DFT results

crystal	functional	remark	result
Si0.4N0.4O0.2 glass	r2SCAN+rVV10	a learned potential made the glass	ρ 2.84 g/cm³
amorphous B₁₉.₄Si₁₇.₂O₆₃.₄	r2SCAN+rVV10	a learned potential made the glass	mass density (ρ) 2.037 g/cm³; Young's modulus 37.220 GPa; mean coordination of the cations 3.464; average bond length 1.503 Å; per-atom formation energy -2.747 eV per atom
Ti0.63Hf0.37O2 glass	r2SCAN+rVV10	a learned potential made the glass	mass density (ρ) 6.11 g/cm³
Sn0.35Zn0.35In0.3O1.5 glass	r2SCAN+rVV10	a learned potential made the glass	mass density (ρ) 6.395 g/cm³; Young's modulus 110.380 GPa; mean coordination of the cations 5.200; average bond length 2.069 Å; per-atom formation energy -1.713 eV per atom
Mg0.5Si0.5OxNy glass (N/(N+O) = 0.36)	a learned potential	-	mass density (ρ) 2.807 g/cm³; number density n 84.157 atoms/nm³; average cation CN 4.393
amorphous Ta39Hf31Ti21Zr9 oxide	r2SCAN+rVV10	a learned potential made the glass	mass density (ρ) 7.295 g/cm³; Young's modulus 112.800 GPa; mean coordination of the cations 5.909; average bond length 2.021 Å; per-atom formation energy -3.337 eV per atom
amorphous Sb23Ga17Se60	r2SCAN+rVV10	a learned potential made the glass	mass density (ρ) 5.00 g/cm³
Hf0.8Si0.2OxNy glass (N/(N+O) = 0.48)	r2SCAN+rVV10	a learned potential made the glass	mass density (ρ) 8.77 g/cm³